Computed values

[r²SCAN, with a core hole] ZnH4C4O4 [#5]: average C 1s binding energy (core-hole method) = 284.57 eV, range of C 1s core-level binding energies across sites = 3.58 eV
[r²SCAN, with a core hole] Zn2H4C(CO3)(OH)2 [#35], element: C: average C 1s binding energy (core-hole method) = 285.29 eV, range of C 1s core-level binding energies across sites = 5.50 eV